Computed values

* AgIn$_2$SbTe$_2$ in I-4m2: G0W0 from HSE06 with spin-orbit coupling E$_{inv}$ (G0W0, negative for inverted bands) 0.47 eV, energy margin of the topological classification (G0W0) 0.47 eV, lasting inversion energy E$_{inv}$ at the G_0W_0 level 0.47 eV
* MgMn$_2$B$_4$(011) slab in Immm: r2SCAN electron work function 5.03 eV